Computed values

ScGe2 (space group Cmcm), +2.25% shear strain between [100] and [001]; rSCAN; density of states within about 0.2 eV of the Fermi level 0.380 states/eV per atom
CuPO3 (space group No. 136); MACE-MPA-0 (machine-learned potential); formation energy -1.6 eV per atom
RbCrVCl6 (space group P-31c), +1.5% biaxial strain in the (0001) plane, other dimensions held; MACE-MPA-0 (machine-learned potential); energy relative to the unstrained cell 2.247 meV/atom; mean in-plane stress, positive in tension 0.802 GPa
SrMoS4 (space group No. 141); optB88-vdW; volume 28 Å³ per atom
MnCr2Co3 (space group C2/m), on the lattice of MnPt2Co3; r2SCAN+rVV10; magnetic moment 2.6 μB per atom
YBi3Mo4N12 (space group C2); HSE06; volume 16 Å³ per atom
Ba2CuO3 (space group Immm), +2.4% uniaxial strain along [010], other dimensions held; SCAN+rVV10; density of states within about 0.2 eV of the Fermi level 0.117 states/eV per atom
stannite Cu2ZnSiTe4, biaxially strained by -1.5% in the (110) plane; r2SCAN; calculated smallest direct gap 0.524 eV; vs experiment: unstrained Cu2ZnSiTe4 (tetragonal, I-42m): band gap = 1.47 eV